DFT results

r2SCAN run on PtTiSe2Te2, point defect Bi_Te (next to 3 Ti) in a sheet, sublattice concentration 1/8 finished: density of states within about 0.4 eV of the Fermi energy = 0.324 states/eV per atom
vdW-DF-cx run on Ba2CuO3 (Immm), neutral O vacancy (next to 2 Cu), 30-atom cell finished: density of states within about 0.4 eV of the Fermi energy = 0.137 states/eV per atom
r2SCAN run on In3P2As (P-3m1), Cd substituting for In (next to 3 As and 3 P), 8.33% Cd finished: density of states within about 0.4 eV of the Fermi energy = 0.461 states/eV per atom
optB86b-vdW run on rhombohedral ordered Sn0.375Si0.125Ge0.5 (No. 146) finished: density of states within about 0.4 eV of the Fermi energy = 0.319 states/eV per atom
PBEsol run on orthorhombic Sn2Cu5Ag (No. 25) finished: density of states within about 0.4 eV of the Fermi energy = 0.254 states/eV per atom
PBE run on Zr3CN2 (P-3m1), Ta substituting for Zr (next to 6 N), 16.7% Ta (remark: doubtful: differences from other cells or methods may come from unequal k-meshes, smearings or other settings) finished: density of states within about 0.4 eV of the Fermi energy = 0.304 states/eV per atom
r2SCAN run on monoclinic TiZrHf2Si4 (No. 6) finished: density of states within about 0.4 eV of the Fermi energy = 0.303 states/eV per atom
PBE run on orthorhombic ordered Hf0.5Ti0.5Si2 (No. 38), point defect Ga_Si (site 3 of 4), 12.5% Ga doping finished: density of states within about 0.4 eV of the Fermi energy = 0.257 states/eV per atom